DFT results

## cubic In$_{2}$IrLi [Fm$\bar{3}$m, #225], (001) top surface, current in that plane and perpendicular to [110], single crystal with fully diffuse surfaces
r2SCAN + a Boltzmann size-effect model results
remark: not checked against measurements; its bulk resistivity comes from a calculation that missed its lab check
square-wire resistivity at 295 K (5 nm wide): 28.5 μΩ cm
square-wire resistivity at 295 K (10 nm wide): 18.5 μΩ cm
square-wire resistivity at 295 K (20 nm wide): 13.5 μΩ cm

## B19 AuCd [Pmma, #51], averaged over orientations, single crystal with fully diffuse surfaces
PBEsol + a Boltzmann size-effect model results
remark: not checked against measurements; its bulk resistivity comes from a calculation that missed its lab check
square-wire resistivity at 295 K (5 nm wide): 23.6 μΩ cm
square-wire resistivity at 295 K (10 nm wide): 14.8 μΩ cm
square-wire resistivity at 295 K (20 nm wide): 10.3 μΩ cm
square-wire resistivity at 295 K (50 nm wide): 7.62 μΩ cm

## hexagonal CaPt$_{5}$ [P6/mmm, #191], averaged over orientations, single crystal with fully diffuse surfaces
PBEsol + a Boltzmann size-effect model results
remark: not checked against measurements; its bulk resistivity comes from a calculation that missed its lab check
square-wire resistivity at 295 K (5 nm wide): 42.0 μΩ cm
square-wire resistivity at 295 K (10 nm wide): 29.3 μΩ cm
square-wire resistivity at 295 K (20 nm wide): 22.9 μΩ cm
square-wire resistivity at 295 K (50 nm wide): 19.3 μΩ cm

## Heusler Ag$_{2}$InLi, (001) top surface, current along [110], single crystal with fully diffuse surfaces
r2SCAN + a Boltzmann size-effect model results
remark: not checked against measurements; its bulk resistivity comes from a calculation that missed its lab check
square-wire resistivity at 295 K (5 nm wide): 27.3 μΩ cm
square-wire resistivity at 295 K (10 nm wide): 17.1 μΩ cm
square-wire resistivity at 295 K (20 nm wide): 11.9 μΩ cm